amorphous In-Ga-Zn oxide (In:Ga:Zn = 3:1:2), O atom (bonded to 3 In and 1 Ga; to 2 In and 1 Zn without the defect; 3.95 Å from the defect) at interstitial H (charge -1; as a hydroxyl; nearest metals In at 2.6 Å, In at 2.7 Å, In at 3.0 Å, In at 3.0 Å and In at 3.1 Å) / r2SCAN (remark: not checked against measurements; a learned potential made the glass; the structure isn't a minimum in HSE06; it may ionize in a larger cell; metals trap two of the electrons, and in HSE06 such forms are almost never as stable as charge +1; includes a lasting rearrangement of the glass; without the cell's charged background, about 0.2 eV higher per unit of positive charge; with the core hole its sign may differ) / initial-state O 1s binding energy relative to the average for oxygen in the defect-free film -0.45 eV / initial-state oxygen 1s core-electron binding energy minus that of the same atom without the defect 0.48 eV